{"compound": "In (001) grown on ScS (100)", "method": "r2SCAN+rVV10", "work of interfacial separation [J/m2]": 0.857, "smallest cross-interface atomic separation [angstrom]": 3.07, "interfacial contact potential [eV]": 1.17}
{"compound": "Al4CO4 (010) grown on Cu2CdGeSe4 (001)", "method": "r2SCAN+rVV10", "work of interfacial separation [J/m2]": 0.463, "smallest cross-interface atomic separation [angstrom]": 1.95, "dipole potential step across the interface [eV]": -0.454}
{"compound": "TcSi", "space_group": "P213", "method": "r²SCAN", "modulus of elasticity in shear [GPa]": 107, "Young's modulus [GPa]": 280}
{"compound": "InAs0.5625P0.4375/In0.6875Ga0.3125P on InP(001)", "method": "HSE06 + SOC", "conduction-band edge of In0.6875Ga0.3125P above that of InAs0.5625P0.4375 [eV]": 0.339, "valence-band edge of InAs0.5625P0.4375 above that of In0.6875Ga0.3125P [eV]": 0.223, "calculated band gap of InAs0.5625P0.4375 [eV]": 0.767, "calculated band gap of In0.6875Ga0.3125P [eV]": 1.33}
{"compound": "Ba2ZnO3 (001) grown on CuScO2 (11-22), coincidence cell 2", "method": "r2SCAN+rVV10", "work of interfacial separation [J/m2]": 2.18, "smallest cross-interface atomic separation [angstrom]": 1.85, "dipole potential step across the interface [eV]": -1.76}
{"compound": "F-43m GaP(110) on P-3m1 Ge2Sb2Te5(0001)", "method": "r2SCAN+rVV10", "work of interfacial separation [J/m2]": 0.299, "smallest cross-interface atomic separation [angstrom]": 3.45, "dipole potential step across the interface [eV]": 0.273}
{"compound": "orthorhombic ThTaN3", "space_group": "Pnma, orthorhombic", "method": "r²SCAN", "volume [Å^3/atom]": 13.1}
{"compound": "Y2O3 (110) grown on RbIO3 (11-20), coincidence cell 2", "method": "r2SCAN+rVV10", "work of interfacial separation [J/m2]": 0.757, "smallest cross-interface atomic separation [angstrom]": 1.99, "dipole potential step across the interface [eV]": -0.861}
{"compound": "PtTe2 (0001) grown on Mg3BN3 (10-10)", "method": "r2SCAN+rVV10", "smallest cross-interface atomic separation [angstrom]": 2.15, "dipole potential step across the interface [eV]": 1.06}
{"compound": "Au (110) grown on Co2FeGa (110)", "method": "r2SCAN+rVV10", "work of interfacial separation [J/m2]": 3.00, "smallest cross-interface atomic separation [angstrom]": 2.58, "interfacial contact potential [eV]": 0.356}
{"compound": "LaInO3 (001)/InP (110) stack", "method": "r2SCAN+rVV10 with HSE06 band edges", "valence-band edge of LaInO3 above that of InP [eV]": -1.63, "conduction-band edge of LaInO3 above that of InP [eV]": 1.33}
{"compound": "interface between Sc and amorphous Al2O3", "method": "r²SCAN", "remark": "a learned potential made the glass", "Φ_m,vac (separated metal slab) [eV]": 3.19, "unrelaxed work of separation [J/m2]": 4.40}
{"compound": "Si3Ge (112) [diamond structure (110)] grown on KBr (100)", "method": "r2SCAN+rVV10", "work of interfacial separation [J/m2]": 0.195, "smallest cross-interface atomic separation [angstrom]": 3.28, "dipole potential step across the interface [eV]": 0.564}
{"compound": "1L PtS2/Pt (111)", "method": "r2SCAN+rVV10 with HSE06 band edges", "remark": "this method failed a lab check: a barrier's change between two contacts, against spectra", "Φ_Bn [eV]": 1.23, "Φ_Bp [eV]": 1.42}
{"compound": "Ru7B3 (0001) grown on Cu2HgSiS4 (010)", "method": "r2SCAN+rVV10", "remark": "this method failed a lab check: work of separation", "work of interfacial separation [J/m2]": 2.17}
{"compound": "R-3m Ba3Nb2O8(01-15) on C2/m Ga2O3(100)", "method": "r2SCAN+rVV10 with HSE06 band edges", "valence-band edge of Ba3Nb2O8 above that of Ga2O3 [eV]": -0.0642, "conduction-band edge of Ba3Nb2O8 above that of Ga2O3 [eV]": 1.96}
{"compound": "HfC (100) grown on Te2O5 (001)", "method": "r2SCAN+rVV10", "smallest cross-interface atomic separation [angstrom]": 2.03, "dipole potential step across the interface [eV]": -2.06}
{"compound": "Ga0.125Al0.875Sb/In0.6875Al0.3125P0.5Sb0.5, coherently strained to (001)-oriented InAs", "method": "HSE06 + SOC", "calculated band gap of Ga0.125Al0.875Sb [eV]": 1.36}
{"compound": "P63/mmc Al5C3N(0001) on P63/mmc BN(0001)", "method": "r2SCAN+rVV10 with HSE06 band edges", "valence-band edge of Al5C3N above that of BN [eV]": 2.15, "conduction-band edge of Al5C3N above that of BN [eV]": -1.07}
{"compound": "interface between Nb3Mn and amorphous Al2O3", "method": "r²SCAN", "remark": "a learned potential made the glass; this method failed a lab check: effective work function on HfO₂", "effective work function (EWF) [eV]": 3.66}
{"compound": "monolayer TiS3 on TiN(100)", "method": "r2SCAN+rVV10 with HSE06 band edges", "remark": "this method failed a lab check: a barrier's change between two contacts, against spectra", "Φ_Bn [eV]": 0.0632, "Φ_Bp [eV]": 1.05}
{"compound": "CaCN2 (01-12) grown on La4O4Se3 (110)", "method": "r2SCAN+rVV10", "work of interfacial separation [J/m2]": 0.887, "smallest cross-interface atomic separation [angstrom]": 2.35, "dipole potential step across the interface [eV]": 0.160}
{"compound": "body-centered cubic W (100) grown on ZrS (001)", "method": "r2SCAN+rVV10", "work of interfacial separation [J/m2]": 2.95, "smallest cross-interface atomic separation [angstrom]": 2.33, "interfacial contact potential [eV]": 0.800}
{"compound": "Pmmn Cu3Sn(021) on C2/m NbAs2(20-1), fit 2", "method": "r2SCAN+rVV10", "work of interfacial separation [J/m2]": 1.63, "smallest cross-interface atomic separation [angstrom]": 2.38, "interfacial contact potential [eV]": -0.536}
{"compound": "Ta5Si3 (110) grown on trigonal SiO2 (01-11), coincidence cell 2", "method": "r2SCAN+rVV10", "smallest cross-interface atomic separation [angstrom]": 2.04}
{"compound": "Pb(111) on Al-ended V2AlC(0001) (211 MAX structure)", "method": "r2SCAN+rVV10", "work of separation (WoS) [J/m2]": 1.33, "adhesion energy W_ad (capped at twice the metal's surface energy) [J/m2]": 0.931, "contact angle (CA) [°]": 0, "interfacial separation [angstrom]": 2.67}
{"compound": "monoclinic ordered In0.75Al0.25N", "space_group": "Cm, monoclinic", "method": "HSE06", "calculated smallest direct band-gap energy E_g,dir [eV]": 1.41, "bandgap calculated with spin–orbit coupling (SOC) [eV]": 1.41}
{"compound": "R-3m PtCoO2(11-20) on P42/mnm MgSb2O6(100)", "method": "r2SCAN+rVV10", "smallest cross-interface atomic separation [angstrom]": 1.78, "dipole potential step across the interface [eV]": -2.30}
{"compound": "film of MgPd (111) on InSiTe3 (0001)", "method": "r2SCAN+rVV10 with HSE06 band edges", "remark": "this method failed a lab check: a barrier's change between two metals on one substrate", "Φ_Bn [eV]": 0.109, "Φ_Bp [eV]": 0.764}
{"compound": "rhombohedral Sb2Te3", "space_group": "R-3m", "method": "HSE06", "calculated smallest direct band-gap energy E_g,dir [eV]": 0.64}
{"compound": "CoAl(110) on MgO(001) (rock salt structure)", "method": "r2SCAN+rVV10 with HSE06 band edges", "Φ_Bn [eV]": 3.89}
{"compound": "Ta5Si3 (110) grown on Rb2S3 (110)", "method": "r2SCAN+rVV10", "remark": "this method failed a lab check: work of separation", "work of interfacial separation [J/m2]": 1.96}